Simulation summary

| Crystal | Symmetry | System | Theory | Result |
|---|---|---|---|---|
| GeO16Sn7 | Immm | - | AMSET without the carriers' screening of phonons (r2SCAN's bands fitted to HSE06's, with spin-orbit coupling) | share of polar phonons in the pure crystal's scattering of electrons at 900 K 98 %; ratio of the best axis's peak power factor with electrons at 900 K by AMSET to the worst axis's at that doping 1.2; peak power factor with electrons at 900 K by AMSET along the best axis 3.1 μW/(cm K²); conductivity with 10¹⁹ electrons per cm³ at 900 K by AMSET 35 S/cm; mobility with 10¹⁹ electrons per cm³ at 900 K by AMSET 22 cm²/(V s) |
| MgTe2Zn | I-42d | temperature: 900, bands: hse06, carriers: electrons, doping: 19 | AMSET without the carriers' screening of phonons (r2SCAN's bands fitted to HSE06's, with spin-orbit coupling) | share of polar phonons in the pure crystal's scattering of electrons at 900 K 93 %; rate at which polar phonons scatter electrons in the pure crystal at 900 K 105.0 per ps; conductivity with 10¹⁹ electrons per cm³ at 900 K by AMSET 97 S/cm; Seebeck coefficient with 10¹⁹ electrons per cm³ at 900 K by AMSET -225 μV/K |
| BiSb3S6 | P21/m | - | AMSET without the carriers' screening of phonons (r2SCAN's bands fitted to HSE06's, with spin-orbit coupling) | share of polar phonons in the pure crystal's scattering of electrons at 900 K 96 %; ratio of the best axis's peak power factor with electrons at 900 K by AMSET to the worst axis's at that doping 10.1; peak power factor with electrons at 900 K by AMSET along the best axis 7.2 μW/(cm K²); conductivity with 10¹⁹ electrons per cm³ at 900 K by AMSET 10 S/cm; mobility with 10¹⁹ electrons per cm³ at 900 K by AMSET 6 cm²/(V s) |
| rhombohedral lanthanum tungsten nitride | - | - | AMSET without the carriers' screening of phonons (r2SCAN's bands fitted to HSE06's, with spin-orbit coupling) | share of polar phonons in the pure crystal's scattering of electrons at 900 K 73 %; ratio of the best axis's peak power factor with electrons at 900 K by AMSET to the worst axis's at that doping 1.3; peak power factor with electrons at 900 K by AMSET along the best axis 20.6 μW/(cm K²); conductivity with 10¹⁹ electrons per cm³ at 900 K by AMSET 9 S/cm; mobility with 10¹⁹ electrons per cm³ at 900 K by AMSET 5 cm²/(V s) |